Computed values

According to PBE, L12 TaIr3 has an E_f of -0.69 eV atom⁻¹.

At the r²SCAN level, orthorhombic NiBeB in Pnma, orthorhombic (no spin) shows a volumetric mass density of 5.67 g/cm^3, a cohesion energy of 4.92 eV atom⁻¹ and a density of states at the Fermi energy of 0.334 per eV per atom.